r²SCAN run on MnSmSbO (space group P4/nmm) finished: effective mass of electrons = 2.48 m_e
r2SCAN+rVV10 run on Y5Sr2As5 (space group I4/mmm) finished: maximum atomic magnetic moment μ_max = 0.03 μB, saturation magnetic polarisation Js = 0.02 T, abs((N_↑ − N_↓)/(N_↑ + N_↓)) at EF = 46 %
DD-r2SCANH with spin-orbit coupling run on scheelite-type lutetium orthoarsenate finished: computed electronic band gap = 7.2 eV
r²SCAN run on GdCo4B4 (space group P42/nmc) finished: average volume per atom = 10 Å3/atom
a learned potential, harmonic, on a structure that the potential relaxed and DFT didn't run on Al3Na3B4O12 (space group I-43d), element: Na finished: MLIP-predicted lowest ω_opt(Γ) (< 0 if imaginary) = -66 cm^-1, ML-potential frequency of the top Gamma-point phonon excluding the LO shift = 1431 cm^-1, lowest cell-doubling zone-boundary phonon frequency (MLIP, imaginary modes shown as negative) = -69 cm^-1, most negative phonon frequency (MLIP, 0 if no imaginary modes) = -69 cm^-1, MLIP maximum phonon frequency = 1431 cm^-1
r²SCAN run on PtNb4Hf2 (space group I4/mmm) finished: mass density = 11.87 g/cm^3, energy relative to competing phases = 16 meV atom⁻¹, cohesive energy of the solid = 6.65 eV per atom, N(EF) = 1.11 per eV per atom
r²SCAN run on In9Ni2K (space group P6/mmm) finished: computed electronic band gap = 0.0 eV
DD-r2SCANH with spin-orbit coupling run on sodium metaantimonite (NaSbO2) (space group C2/c) finished: DD-r2SCANH minimum direct gap minus fundamental gap = 0.06 eV
r²SCAN run on beta-trilithium tantalate finished: ε∞ = 3.57, frequency of the softest optical mode at the Brillouin-zone center = 100 cm^-1, highest Γ-point phonon frequency including LO–TO splitting = 831 cm^-1
r2SCAN+U run on Fe6ZnO7 (space group P-6) finished: E_f = -1.4 eV per atom
r2SCAN+rVV10 run on beta-dimagnesium diphosphate (space group C2/m) finished: mass density = 3.18 g/cm^3, energy relative to competing phases = -24 meV atom⁻¹, cohesive energy of the solid = 5.60 eV per atom; vs experiment: Mg2P2O7 (monoclinic, P21/c): density 3.058 g/cm³
r²SCAN run on PdRhP3Se (space group Pc) finished: magnetic moment per atom = 0.0 Bohr magnetons per atom